DFT results

| Formula | Symmetry | System | Functional | Work function [eV] |
|---|---|---|---|---|
| tetragonal IrFeYSi2 | I-4m2 | (100)-oriented surface, t_film = 6.0 Å | r²SCAN | 4.26 |
| RhPd | P3m1 | (11-20) surface, 5.4 Å film | r²SCAN | 4.88 |
| SrIr2In2 | I4/mmm | (100) surface, 4.5 Å film | HSE | 3.72 |
| tetragonal Pt2Co | I4/mmm | (110)-oriented surface, t_film = 3.8 Å | HSE | 5.20 |
| tetragonal Ru2CsAs2 | I4/mmm | (101)-oriented surface, t_film = 3.9 Å | r²SCAN | 4.14 |
| RhSn2 | I4/mcm | (101) surface, 8.5 Å film | BEEF-vdW | 4.55 |
| V4GaGe | P4/mmm | (110) surface, 8.9 Å film | r²SCAN | 4.54 |
| Ni2ZrMg | - | (010) film, ~10 Å thick, indexed on the ordered crystal's axes, outermost Mg replaced by Zn | r²SCAN | 3.83 |
| tetragonal AgTi2 | I4/mmm | (100)-oriented surface, t_film = 4.4 Å | r2SCAN+D3(BJ) | 3.70 |
| V2Pt | Fmmm | (001) surface, 17.6 Å film | GGA-PBEsol | 4.94 |
| rhombohedral Zn6NiIrBa2 | R-3m | (11-20)-oriented surface, t_film = 6.6 Å | LDA | 2.83 |
| orthorhombic InTi5 | Amm2 | (010)-oriented surface, t_film = 4.4 Å | GGA-PBEsol | 3.52 |